| Compound | System | Method | Remark | Result |
|---|---|---|---|---|
| pair of neutral Fe and Sb atoms in vacuum | spin treatment: unrestricted, state: lowest found | scalar-relativistic CCSD(T) | unlike r2SCAN's | number of excess majority-spin electrons at a distance of 1 Å 1; number of excess majority-spin electrons at a distance of 1.3 Å 1; number of excess majority-spin electrons at a distance of 1.8 Å 1 |
| an isolated pair of neutral Ar and Ga atoms | lowest electronic state found, spin-unrestricted | scalar-relativistic r2SCAN | - | number of excess majority-spin electrons at a distance of 1.8 Å 1; number of excess majority-spin electrons at a distance of 2 Å 1; number of excess majority-spin electrons at a distance of 2.2 Å 1; number of excess majority-spin electrons at a distance of 2.4 Å 1; number of excess majority-spin electrons at a distance of 2.6 Å 1; number of excess majority-spin electrons at a distance of 2.8 Å 1 |